Calculated properties

formula & case & theory & remark & plane-to-plane distance from the topmost titanium layer to the first copper layer above it [Å] & min. Ti-Cu bond distance (Ti to top Cu) [Å] \\
\hline
bcc Mo(110) / 4 atomic planes of hcp Ti(0001) / fcc Cu(111) junction & written from the bottom layer up, lattice-matched with 10:9:12 surface cells, strains up to 1.9%, close-packed rows misoriented by 0° at the lower interface and 29° at the upper & r2SCAN & an idealized interface & 2.25 & 2.48 \\